First-principles data

Ba3Ag3Cd2 (Cmcm), (041) surface by r²SCAN → WF 2.38 eV
LiGaI3 (P21/m) by HSE06 → calculated minimum direct energy gap 3.32 eV
potassium calcium antimonide KCaSb (P4/nmm) by r²SCAN → mean atomic volume 39.0 Å³ per atom
platinum tin oxide PtSnO4 (I41md), (100) face by r²SCAN → WF 6.87 eV
colquiriite LiCAF by r²SCAN+rVV10 → E_f -3.90 eV atom⁻¹
stannite ZnCu2SiTe4 (I-42m), neutral vacancy on the Te sublattice (V_Te), Te-rich limit by r²SCAN+rVV10 → formation energy E_f 2.69 eV
Ge7CF32 (I-43m) by r²SCAN → total magnetic moment per atom 0.00 μB/atom
intermetallic Li7Ag24 (P4/mmm), spin polarisation off by r²SCAN → calculated energy band gap 0.00 eV